First-principles data

At the r²SCAN level, Br at the O position in monoclinic HfO<sub>2</sub> (oxygen site having 3 hafnium neighbours, mean distance 2.08 Å, excess of spin-up over spin-down worth 1 μB at charge 0 and 0 μB at charge -1) (remark: one charge would lose its carrier to a band; such energies were too low in their lab check) shows a vertical optical ionization energy, electron to the conduction band, initial charge state -1 of 0.49 eV.